Calculated properties

Compound	Symmetry	Method	K_0 [GPa]	expt.
TiTa₂Si₂Ge₄	C2	PET-MAD-S 1.6 (machine-learned potential)	140	-
MnCuGa	P-6m2	DFT-PBEsol	133	-
Lu₂PdCu	Pmc2₁	DFT-PBEsol	94	-
Ba₂LaTaO₆	C2/m	DFT-r2SCAN	132	-
γ-H₄NBr	P4/nmm	rev-vdW-DF2	16	H4NBr (solid, Pm-3m): bulk modulus 16.4 GPa (single crystal, 320 K, from single-crystal elastic constants, cubic)
Ga5P4As	I-4m2	MACE-MPA-0 (machine-learned potential)	79	-
K₂Sc₂TeSeS₂	Cm	MACE-MPA-0 (machine-learned potential)	34	-
Li₂BaSrBi₂	C2/m	DFT-HSE06	30	-
Yb₂Ni₄SnPb	P4/mmm	PET-OMat-S (machine-learned potential)	92	-
RbScF₂Cl₂	P4/mmm	DFT-PBEsol	45	-
Na₂In₂AsP	P-1	DFT-r2SCAN	33	-
Zr₆RuSi₂	P-62m	DFT-r2SCAN	127	-